Computed values

t-HfO2:Co (P42/nmc) with 9.38% Co on the cation sublattice and 4.69% charge-compensating V_O on the O sublattice (stress-free, one quasi-random Hf29Co3O61 cell) was studied in HSE (remark: the same calculation in r2SCAN+rVV10 missed its lab check; the tetragonal cell is distorted, and is tetragonal only on average), where its direction-averaged clamped-strain static permittivity equals 23.5, its lowest eigenvalue of the clamped static dielectric tensor equals 20.6, its median principal value of the static relative permittivity tensor, constant strain equals 23.5 and its maximum principal static dielectric constant, strain-clamped equals 26.4.
a single Sn adatom on free-standing graphene with a divacancy whose reconstruction gives three five-membered and three seven-membered rings (at the transition state for passing through) was studied in r2SCAN+rVV10, where its absolute out-of-plane displacement from the sheet mid-plane equals 0.03 Å, its Bader charge of Sn equals 1.67 e, its Hirshfeld spin moment of Sn equals 0.00 μB, its net magnetic moment (spin) equals 0 μB, its shortest Sn-C distance equals 2.01 Å and its energy required to deform the sheet equals 10.26 eV.
Within rev-vdW-DF2, the step Si2H6* + F* → SiH3SiH2* + HF* on the Si-terminated (112) facet of the tetragonal phase of WSi2 (remark: not checked against measurements) is found to have an energy of reaction with all species adsorbed separately of 0.83 eV.
Within r2SCAN-D4//ωB97X-D3(BJ), gaseous AlMeF2 (name: difluoro(methyl)aluminium) (remark: this method's mean absolute error is over its lab check's limit) is found to have an ionization energy without geometry relaxation of 11.59 eV.
Within DD-PBE0 + transition-state theory with r2SCAN prefactors, oxygen vacancy in 4:1:1 amorphous In-Ga-Zn oxide (In:Ga:Zn cation ratio) (174-atom sample no. 2) (remark: a learned potential made the glass; not checked against measurements; the highest saddle's energy is only estimated; corrected for the glass's own relaxation) is found to have a trap-limited defect diffusivity at 100 °C as log10(D in cm²/s), E_F at the CBM, trapping in charge state 0 of -21.8, a trap-limited defect diffusivity at 200 °C as log10(D in cm²/s), E_F at the CBM, trapping in charge state 0 of -17.5, a trap-limited defect diffusivity at 300 °C as log10(D in cm²/s), E_F at the CBM, trapping in charge state 0 of -14.8 and a trap-limited defect diffusivity at 400 °C as log10(D in cm²/s), E_F at the CBM, trapping in charge state 0 of -12.9.
Within ωB97M-V/C-PCM//B3LYP-D4, the aqueous cleavage of the Si-Si bond of SiH2(OH)-SiH2OH (a cluster model of silicon) by water (3 further explicit waters, in pure water, associative path) (remark: this method missed its lab check; the change with temperature is unreliable) is found to have a per-bond log10 TST rate (rate in s⁻¹) in water alone at T = 80 °C of -4.7 and a per-bond log10 TST rate (rate in s⁻¹) in water alone at T = 160 °C of -3.0.
a free pair of neutral indium and xenon atoms (lowest electronic state found, relative to the separate atoms) was studied in scalar-relativistic LDA (remark: not checked against measurements), where its interaction energy at a separation of 1.4 Å equals 60.46 eV, its interaction energy at a separation of 1.5 Å equals 42.20 eV, its interaction energy at a separation of 1.6 Å equals 29.68 eV, its interaction energy at a separation of 1.8 Å equals 14.80 eV, its interaction energy at a separation of 2 Å equals 7.361 eV and its interaction energy at a separation of 2.2 Å equals 3.585 eV.
a Si dangling bond (backed by two O and one Si) with added H near the interface of SiO2 on Si(110) (1.4 Å into the amorphous SiO2 from interface 1) was studied in HSE (remark: one site in one model; a lower structure may be missing; this method missed its lab check), where its E_bind of H (isolated-atom reference, positive = stable against loss of the atom), same charge 0 with and without the atom equals 3.81 eV, its E_b vs. free H atom (E_F = E_V of Si, positive if bound) equals 3.19 eV, its E_b vs. free H atom (E_F at Si midgap, positive if bound) equals 3.76 eV and its dissociation energy to release a free H atom with the Fermi level at the CBM of Si (positive if bound) equals 3.81 eV.